DFT results

Within HSE06, Cu2MoO5 (C2/m) is found to have an ε∞ of 4.05, a n of 2.01, a birefringence magnitude of 0.168, a below-gap reflectance of 0.113 and a high-frequency polarizability α∞ of 12.8 Å³ per formula unit.